Computed values

[r2SCAN with spin-orbit coupling] CsHgSb (I4/mmm): band gap with spin-orbit coupling in r2SCAN = 0.41 eV
[r2SCAN with spin-orbit coupling] orthorhombic Sr3W2O3N4 (Fmm2): band gap with spin-orbit coupling in r2SCAN = 1.02 eV
[r2SCAN with spin-orbit coupling] rhombohedral Rb8In27Sb19 (R3m): band gap with spin-orbit coupling in r2SCAN = 0.31 eV